When a neutral O-site vacancy (site 4 of 6) in ordered Hf0.75Zr0.25O2 (space group Amm2) (24-atom simulation cell, with respect to the elemental phases) is calculated with MACE-MPA-0+D3(BJ) (machine-learned potential), the defect formation energy is 6.01 eV.